Q: What does DFT (r2SCAN) give for the Y8Zn2In(110) surface in C2/m (4.8 Å thick layer)?
A: The calculated energy band gap is 0.00 eV.

Q: What does r²SCAN+rVV10 give for the CrMo2CN2(11-20) surface in P-6m2 (5.6 Å thick layer)?
A: The calculated energy band gap is 0.00 eV.

Task: estimate the HSE12s result for a slab model of the (010) surface of La6Ag5Al (approx. thickness: 8 Å, orientation: {110} (parent cubic basis)).
Answer: calculated energy band gap 0.00 eV

Task: estimate the r²SCAN0 result for Rb2InBiI6 in R3.
Answer: calculated energy band gap 2.28 eV

Q: What does hybrid DFT (HSE06) give for Cs2HfBr2Cl3I in Fmm2?
A: The calculated energy band gap is 3.92 eV.

Q: What does BLYP give for the Heusler NbCo2Ga(110) surface (8.3 Å thick layer)?
A: The calculated energy band gap is 0.00 eV.

Q: What does HISS give for the (100) surface of In4AlPSb4 in Imm2 (6.7 Å film)?
A: The calculated energy band gap is 0.96 eV.

Task: estimate the r²SCAN+D3(BJ) result for TlAu3O6 in C2/m.
Answer: calculated energy band gap 1.31 eV